crystal & system & theory & remark & La segregation energy with respect to the middle of the slab (negative values favour segregation) [eV per La] \\
\hline
unsupported 6-cation-layer (100) slab cleaved from ferroelectric o-Hf0.5Zr0.5O2 (Pca21) & polar axis c, Hf and Zr in alternate planes, 1×2 cell, bare, doped with 1 La for Hf and 1 F for O per 51 Å² cell, dopants in the outermost cation layer at the face with the lower vacuum level before doping & PBEsol on r2SCAN+rVV10 geometries & the same calculation in r2SCAN+rVV10 missed its lab check; the doped film is only metastable & -2.077 \\